Q: What does r²SCAN on r²SCAN+rVV10 geometries give for the reaction Nb-O + CH3OH → Nb-OCH3 + H-O of one molecule with one Nb-O bond in amorphous Nb2O5 (at one 2.15 Å bond picked as typical, with the attacked Nb bonded to 6 O, and the leaving O to 3 Nb at angles of 118° and 131° to the bond) (remark: barely checked against measurements; a learned potential made the glass; other bonds change too; probably about 0.2 eV too low, to judge by coupled cluster on molecules; the search is unsure in glasses with a metal; the attacked bond doesn't fully break)?
A: The transition-state energy (relative to the free gas and the empty glass) is 2.20 eV.

Task: estimate the rev-vdW-DF2 on r²SCAN+rVV10 geometries result for the reaction Ga-O + NH3 → Ga-NH2 + H-O of one molecule with one Ga-O bond in amorphous-phase Ga2O3 (at one 1.78 Å bond picked for a low transition state, with the attacked Ga bonded to 4 O, and the leaving O to 2 Ga at an angle of 140° to the bond) (remark: barely checked against measurements; a learned potential made the glass; other bonds change too; probably about 0.2 eV too low, to judge by coupled cluster on molecules; the search is unsure in glasses with a metal; the attacked bond doesn't fully break).
Answer: transition-state energy (relative to the free gas and the empty glass) 0.48 eV and activation barrier (from the molecule's lowest state beside the bond) 0.42 eV

Q: What does rev-vdW-DF2 on r²SCAN+rVV10 geometries give for the reaction B-O + H2 → B-H + H-O of one molecule with one B-O bond in borosilicate glass with four B to 15 Si (modelled as Si30B8O72) (at one 1.36 Å bond picked as typical, with the attacked B bonded to 3 O, and the leaving O to 1 B and 1 Si at an angle of 149° to the bond) (remark: barely checked against measurements; the glass is a bond-switching model; probably about 0.2 eV too low, to judge by coupled cluster on molecules)?
A: The transition-state energy (relative to the free gas and the empty glass) is 1.97 eV and the activation barrier (from the molecule's lowest state beside the bond) is 2.06 eV.

Task: estimate the RPBE//r²SCAN+rVV10 result for the etch step (*N)3SiF + HCl(g) → (*N)2SiClF + *NH (HCl breaking the Si-N back bond) on β-Si3N4(10-10) with 4.5 NH2 and 4.5 NH per nm² (1.32 nm² cell) (remark: r2SCAN+rVV10 missed its lab check on barriers; a higher saddle may lie on the way).
Answer: transition-state energy (relative to the separated reactants) 1.29 eV and reverse barrier 0.36 eV